Computed values

Within DFT-r2SCAN, orthorhombic RbNaMo3O10 in Pnma is found to have a magnetization M of 0.00 Bohr magnetons per atom.